Computed values

When ordered Cd0.5Zn0.5S (space group P-4m2, No. 115) (under uniaxial strain of -0.8% in the [001] direction) is calculated with DSH, the computed band gap Eg is 2.99 eV.

We ran DFT-LDA on ordered Sn0.375Si0.125Ge0.5 (space group Cm, No. 8) (at 2 GPa) and found that its computed band gap Eg is 0.00 eV.

We ran r2SCAN+rVV10 on MoVSe2Te2 (space group P3m1) and found that its computed band gap Eg is 0.00 eV.

When Co2PdPt5 (space group I4/mmm, No. 139) (+2.4% [001] uniaxial strain, lateral dimensions fixed) is calculated with r2SCAN+rVV10, the computed band gap Eg is 0.00 eV.

When CaYGe2 (space group Amm2, No. 38) (cell parameters taken from CaYSi2) is calculated with HSEsol, the computed band gap Eg is 0.00 eV.

We ran CAM-B3LYP on β-Ge3N4 (+3.6% [1-100]/[11-20] shear strain) and found that its computed band gap Eg is 6.94 eV.

When Pb3Zn2S5 (space group R3m) is calculated with HISS+SOC, the computed band gap Eg is 1.43 eV.

When NaGeO6I (space group P312, No. 149) is calculated with PBE0, the computed band gap Eg is 5.47 eV.

When CaMg2Sb2 (space group P-3m1) (+0.5% uniaxial strain along [11-20]) is calculated with r2SCAN+rVV10, the computed band gap Eg is 1.10 eV.

When MoSi2 (space group P4/mmm, No. 123) is calculated with PBEsol+DMFT, the computed band gap Eg is 0.00 eV.

When Zn2Sb2O7 (space group C2/m) is calculated with r2SCAN+D3(BJ)-ATM, the computed band gap Eg is 2.11 eV.

We ran r2SCAN+SOC on SrZn5 (space group P6/mmm, No. 191) and found that its computed band gap Eg is 0.00 eV.